## Na<sub>3</sub>LiCl<sub>3</sub>Br in #123
LDA (VWN) results
remark: doubtful: it includes the strain energy of another functional's geometry
energy of mixing from Li4Cl3Br and Na4Cl3Br in the Pm-3m structure: 20.57 meV/atom